Simulation summary

According to a mean-field microkinetic model on r2SCAN+rVV10//rev-vdW-DF2 (worse than guessing on published processes), thermal ALD of Cu on Cu(111) from Cu(hfac)2, then O3, then H2 (doses: 10 Pa for 2 s then 100 Pa for 10 s then 100 Pa for 10 s, with 5 s purges, hfac: hexafluoroacetylacetonate) (remark: this model missed its lab check; the precursor already loosens a ligand as it lands; the model has no sink for the precursor's carbon, so any that stays limits growth; saturation is unsure, as dense layers rebuild the surface; self-limited growth) has a net Cu deposition per ALD cycle at 400 °C of 1.1 atoms/nm².